First-principles data

| crystal | space group | case | method | remark | result |
|---|---|---|---|---|---|
| Ag₃TeSe₃Br | R3m | substitutional Sb impurity at the Se site, 1 in 12 | TM | - | net spin moment of the cell 1 μB; largest spin moment on one atom 0.250 μB |
| scheelite-type HfGeO₄ | - | substitutional Ru impurity at the Hf site, 25% Ru | SCAN | - | net spin moment of the cell 2 μB; largest spin moment on one atom 1.541 μB |
| Y₃RuO₇ | C222₁ | substitutional Zr impurity at the Y site (6-fold site), 1 in 12 | DFT (PBEsol) | not the ground state | net spin moment of the cell 11 μB; largest spin moment on one atom 1.568 μB |
| melilite-type Sr₂MnGe₂OS₆ | - | substitutional In impurity at the Ge site, 1 in 8 | DFT (PBEsol) | not the ground state | net spin moment of the cell 19 μB; largest spin moment on one atom 3.965 μB |
| beta-MgMoO₄ | - | substitutional P impurity at the Mg site (site 1 of 2), 12.5% P | r2SCAN meta-GGA | - | net spin moment of the cell 1 μB |
| Y3ScO6 | R-3 | Mn substituting for Y, 16.7% Mn | DFT-LDA | - | net spin moment of the cell 4 μB; largest spin moment on one atom 3.092 μB |
| MgVO3 | Cmcm | Au substituting for Mg, 1 in 6 | r2SCAN meta-GGA | - | net spin moment of the cell 5 μB; largest spin moment on one atom 0.806 μB |
| cubic BaZrO₃ | Pm-3m | substitutional Co impurity at the Zr site, 1 in 8 | PBEsol+SOC | doubtful | net spin moment of the cell 1.003 μB; largest spin moment on one atom 0.759 μB |
| NaBa₃TaO₆ | R-3c | substitutional Hf impurity at the Ta site, 1 in 4 | r2SCAN meta-GGA | - | net spin moment of the cell 1 μB; largest spin moment on one atom 0.097 μB |
| cubic InN | - | substitutional Na impurity at the In site, 1 in 16 | r2SCAN meta-GGA | - | net spin moment of the cell 2.065 μB; largest spin moment on one atom 0.351 μB |
| Fe₁₅Ni | Pm-3m | neutral vacancy on the Fe sublattice (site 4 of 4), 32-atom cell | r2SCAN meta-GGA | doubtful | net spin moment of the cell 79.74 μB |
| chalcopyrite MgSiAs₂ | - | substitutional Rh impurity at the Mg site, 1 in 16 | r²SCAN+rVV10 | - | net spin moment of the cell 1 μB; largest spin moment on one atom 0.450 μB |
| CuCNS | P6₃mc | substitutional Rh impurity at the Cu site, 25% Rh | r2SCAN meta-GGA | doubtful | net spin moment of the cell 0.406 μB; largest spin moment on one atom 0.296 μB |
| ScSi2NbO8 | I-4 | Bi substituting for Si (site 2 of 2), 1 in 4 | rev-vdW-DF2 | doubtful: the moment doesn't fit the electron count, so bands are partly filled on this k-mesh | net spin moment of the cell 0.587 μB; largest spin moment on one atom 0.101 μB |
| MnSn2O2Cl2 | - | Te substituting for Cl in a sheet, 1 in 10 | r2SCAN meta-GGA | not the ground state | net spin moment of the cell 24 μB; largest spin moment on one atom 4.331 μB |
| AgBC4N4 | P-43m | Pt substituting for Ag, 1 in 4 | DFT (PBEsol) | - | net spin moment of the cell 1 μB; largest spin moment on one atom 0.560 μB |